With DFT-r2SCAN, we obtain for orthorhombic Sc3IrPd2 (Cmmm, #65) a permittivity at 633 nm (ε1) of -4.4 and a permittivity at 633 nm (ε2) of 8.8. Calculations on orthorhombic Sc4PtAu3 (Pmm2, #25) with DFT-r2SCAN yield a permittivity at 633 nm (ε1) of -6.3 and a permittivity at 633 nm (ε2) of 13. With DFT-r2SCAN, we obtain for cubic NbSi (P2_13, #198) a permittivity at 633 nm (ε1) of 3.8 and a permittivity at 633 nm (ε2) of 23. With r2SCAN+rVV10, we obtain for In2SnBi2 (C2/m) a permittivity at 633 nm (ε1) of -20 and a permittivity at 633 nm (ε2) of 20.